DFT (r2SCAN) predicts that NiRuAl2 in Fm-3m has an average atomic basin volume of nickel from Bader analysis of 15.4 Å^3, an average atomic basin volume of ruthenium from Bader analysis of 24.1 Å^3 and an average atomic basin volume of aluminum from Bader analysis of 5.2 Å^3.

DFT (r2SCAN) gives MnPd₈Bi₂ in Immm, no. 71 an unsigned quadrupole coupling constant (QCC) of Bi of 191 MHz and a highest ν_NQR(Bi) of 31.0 MHz.

DFT (r2SCAN) predicts that ScZr₅C₆ in C2/m, no. 12 (remark: metallic, and in good metals electrons carry most of the heat) has a ratio of bulk to shear moduli (K/G) of 1.43, a longitudinal wave velocity of 8.31 km s⁻¹, a v_t of 5.00 km s⁻¹, an average elastic wave velocity v_m of 5.53 km s⁻¹, a Θ_D of 700 K and a κ_L,min of 1.8 W/(m K).

hybrid DFT (HSE06) gives Ba₂MnTaO₆ in I4/mmm, no. 139 a theoretical band-gap energy of 2.55 eV.

DFT (r2SCAN) gives Sc₂RuSi₂ in P4/mbm, no. 127 a crystal density of 4.98 g/cm3.

r²SCAN+rVV10 predicts that Li3Pb2NpSe6 in C2/m has a ΔH_f of -1.12 eV atom⁻¹.

DFT (r2SCAN) predicts that GdCoH₆ in R-3m, no. 166 has a shear elastic modulus of 55.5 GPa, a modulus of elasticity of 137 GPa, a negative ratio of transverse to axial strain of 0.23, a crystal density of 6.13 g/cm3, a bulk modulus B of 83.8 GPa and a universal elastic anisotropy index of 0.23.

hybrid DFT (HSE06) predicts that Zn₃Ni₄Sb₂O₁₂ in C2/c, no. 15 has a theoretical band-gap energy of 2.10 eV.